Simulation summary

When Cs2CaI4 (space group No. 139) is calculated with r²SCAN, the formation energy per atom is -1.97 eV atom⁻¹.
We ran GGA-PBEsol on ScZrRuCu (space group No. 99) and found that its formation energy per atom is -0.41 eV atom⁻¹.